Relaxed structures from a DFT study of the aqueous cleavage of the Si-Si bond of SiH(OH)-SiH2 in the ring SiH(OH)(SiH2)5 (a cluster model of amorphous silicon) by water; 3 further explicit waters

They can include metastable forms and fragments. Learned potentials proposed many of the starting structures.

The reactants' complex (20 H, 5 O and 6 Si atoms, singlet), relaxed in B3LYP-D4 in a continuum of water:
31
pbc="F F F"
O 1.202 -1.036 1.296
Si 1.987 -0.09 0.171
Si 2.341 2.096 0.975
Si 0.297 3.227 1.22
Si -0.76 3.366 -0.872
Si -1.194 1.208 -1.694
Si 0.819 0.011 -1.874
O 1.009 -3.738 0.862
O -1.015 -3.64 -0.968
O -2.81 -2.083 0.383
O -1.282 -0.552 2.031
H 0.263 -0.805 1.567
H 3.296 -0.763 -0.049
H 3.087 2.068 2.265
H 3.169 2.835 -0.02
H 0.507 4.585 1.796
H -0.58 2.468 2.155
H 0.145 4.072 -1.821
H -2.022 4.151 -0.774
H -1.861 1.29 -3.024
H -2.123 0.515 -0.763
H 0.564 -1.359 -2.405
H 1.685 0.725 -2.856
H -0.242 -3.704 -0.352
H 1.86 -4.06 0.53
H -0.673 -3.179 -1.749
H 1.15 -2.778 1.049
H -3.235 -1.499 -0.264
H -2.176 -2.631 -0.148
H -1.54 0.374 1.909
H -1.869 -1.073 1.422

The products' complex (20 H, 5 O and 6 Si atoms, singlet), relaxed in B3LYP-D4 in a continuum of water:
31
pbc="F F F"
O 2.155 2.037 -1.217
Si 1.256 1.195 -0.12
Si 2.67 -0.397 0.878
Si 1.46 -2.283 1.578
Si -0.254 -1.755 3.093
Si -1.903 -0.366 2.162
Si -2.76 -1.28 0.175
O -0.049 0.46 -0.833
O 0.534 -1.646 -2.395
O 0.636 3.813 -2.592
O -1.584 2.211 -2.319
H 1.674 2.745 -1.726
H 0.649 2.126 0.862
H 3.354 0.209 2.055
H 3.721 -0.819 -0.09
H 0.861 -2.947 0.388
H 2.385 -3.264 2.217
H -0.903 -3.021 3.539
H 0.339 -1.105 4.296
H -1.341 0.987 1.923
H -3.014 -0.22 3.145
H -3.893 -2.187 0.51
H -3.272 -0.224 -0.736
H 0.136 -0.326 -1.415
H -1.738 -2.082 -0.54
H 0.65 -2.432 -1.837
H 1.397 -1.521 -2.823
H -0.233 3.345 -2.519
H 0.512 4.656 -2.131
H -2.304 2.558 -1.771
H -1.139 1.532 -1.759

An intermediate (20 H, 5 O and 6 Si atoms, singlet), relaxed in B3LYP-D4 in a continuum of water:
31
pbc="F F F"
O 0.178 -2.966 -1.942
Si -0.562 -2.671 -0.496
Si -2.252 -1.053 -0.706
Si -1.273 1.042 -1.156
Si -2.03 2.651 0.378
Si -1.982 1.69 2.524
Si -0.088 0.281 2.653
O 2.784 1.341 0.58
O 0.603 -2.108 0.56
O 2.703 -0.983 -0.467
O 1.824 -0.929 -2.928
H 0.683 -2.241 -2.375
H -1.04 -4.003 -0.051
H -3.17 -1.451 -1.813
H -3.064 -0.987 0.539
H 0.205 0.905 -1.039
H -1.557 1.429 -2.568
H -3.388 3.103 -0.046
H -1.137 3.846 0.299
H -2.131 2.811 3.511
H -3.26 0.919 2.639
H 0.929 1.421 2.546
H -0.009 0.114 4.163
H 3.63 1.529 1.019
H 2.115 1.358 1.297
H 1.914 -1.462 -0.029
H 0.323 -1.397 1.247
H 2.757 -0.039 -0.049
H 2.453 -0.888 -1.443
H 1.409 -0.095 -3.204
H 2.434 -1.168 -3.644

An intermediate (20 H, 5 O and 6 Si atoms, singlet), relaxed in B3LYP-D4 in a continuum of water:
31
pbc="F F F"
O -0.67 -1.249 -1.197
Si -0.751 0.318 -1.937
Si -0.292 2.228 -0.649
Si 0.524 1.521 1.445
Si 2.331 0.032 1.2
Si 3.383 0.589 -0.819
Si 1.768 0.18 -2.498
O -0.459 -2.293 2.891
O -2.492 0.403 -1.565
O -3.391 0.239 0.919
O -2.027 -1.904 0.863
H 0.193 -1.686 -1.219
H -0.963 0.365 -3.419
H 0.801 3.02 -1.285
H -1.419 3.18 -0.394
H -0.579 0.896 2.23
H 0.993 2.701 2.228
H 1.796 -1.36 1.11
H 3.208 0.077 2.406
H 3.715 2.042 -0.721
H 4.687 -0.129 -0.956
H 2.193 -1.16 -3.048
H 2.117 1.129 -3.614
H 0.466 -2.258 2.595
H -0.566 -3.181 3.27
H -3.086 0.433 -0.018
H -3.026 -0.275 -2.009
H -2.994 0.928 1.474
H -1.408 -2.05 1.658
H -1.454 -1.68 0.035
H -2.599 -1.058 1.023

A reactant or product on its own (14 H, 2 O and 6 Si atoms, singlet), relaxed in B3LYP-D4 in a continuum of water:
22
pbc="F F F"
O -0.904 -1.915 -1.999
Si 0.145 -0.812 -2.653
O 1.714 -1.081 -2.193
Si -0.483 1.402 -2.157
Si 0.26 2.144 -0.051
Si -1.1 1.418 1.72
Si -0.944 -0.903 2.028
Si 1.307 -1.557 2.128
H -1.229 -1.798 -1.092
H 0.14 -1.119 -4.1
H 1.995 -0.826 -1.299
H 0.127 2.278 -3.199
H -1.962 1.551 -2.249
H 1.651 1.664 0.176
H 0.292 3.634 -0.055
H -0.659 2.091 2.974
H -2.511 1.815 1.458
H -1.666 -1.324 3.26
H -1.59 -1.589 0.872
H 1.438 -3.023 2.342
H 1.982 -1.203 0.852
H 1.999 -0.849 3.236
